{"compound": "the reaction Mo(C6H6)2* → Mo(C6H6)* + C6H6* on Mo(110) precovered with 1.7 C6H6 per nm²", "system": "1.75 nm² cell", "method": "rev-vdW-DF2", "remark": "this method missed its lab check on clean surfaces' barriers; DFT didn't follow the whole path", "TS energy vs. gas-phase reactant [eV]": -2.06}
{"compound": "reaction N2H4* → 2 NH2* on Ru(0001) precovered with 1.9 (EtCp) per nm²", "system": "in-plane cell area 1.59 nm²", "method": "rev-vdW-DF2", "remark": "this method missed its lab check on clean surfaces' barriers; any barrier to entering the layer is left out", "TS energy vs. gas-phase reactant [eV]": -0.85}